First-principles data

## niccolite (NiAs)
DFT-PBEsol results
softest optical mode frequency at q = 0 (negative if unstable): 113.8 cm⁻¹

## ordered Ge₀.₂₅Si₀.₇₅ [No. 26], under +2.25% shear between [001] and [100]
DFT (r2SCAN) results
softest optical mode frequency at q = 0 (negative if unstable): 77.73 cm⁻¹

## Zn2SSe [R3m]
DFT-PBEsol results
softest optical mode frequency at q = 0 (negative if unstable): 60.71 cm⁻¹
average ε∞: 6.745

## Nb₃VC₂N₂ [No. 8]
PET-OMat-S (machine-learned potential) results
softest optical mode frequency at q = 0 (negative if unstable): 170.4 cm⁻¹

## PbSnTe₂ [No. 123], +1.5% axial strain in the [100] direction
vdW-DF results
softest optical mode frequency at q = 0 (negative if unstable): -58.76 cm⁻¹

## 2H-WSe₂, +1.2% (0001) biaxial strain
PET-OMat-S+D3(BJ) (machine-learned potential) results
softest optical mode frequency at q = 0 (negative if unstable): 21.93 cm⁻¹

## Ga6N3AsP2 [P31m]
PET-OMat-S (machine-learned potential) results
softest optical mode frequency at q = 0 (negative if unstable): 80.79 cm⁻¹

## WS2, sheet
PET-OMat-S+D3(BJ) (machine-learned potential) results
softest optical mode frequency at q = 0 (negative if unstable): 290.7 cm⁻¹